DFT results

## reaction Ru(cymene)(chd)* → Ru(cyclo[C(C(CH3)2)CHCHC(CH3)CHCH])(chd)* + H* on Ru(0001) precovered with 5.7 NH per nm², 1.59 nm² cell, chd: 1,3-cyclohexadiene, cymene: p-cymene
optB88-vdW//rev-vdW-DF2 results
remark: the same calculation in rev-vdW-DF2 missed its lab check on clean surfaces' barriers; the barrier may be too high, as the path starts above the reactants' lowest state; it binds differently on the clean surface
ETS(covered) − ETS(clean), both relative to the gas phase: 1.19 eV

## NH3(ads) → NH2(ads) + H(ads) on Mo(110) at a PhEt precoverage of 1.7 nm⁻², 1.75 nm² cell, PhEt: ethylbenzene
rev-vdW-DF2 results
remark: this method missed its lab check on clean surfaces' barriers; the search may have missed a lower arrangement of the layer; the clean surface's cell may differ in width
ETS(covered) − ETS(clean), both relative to the gas phase: 0.19 eV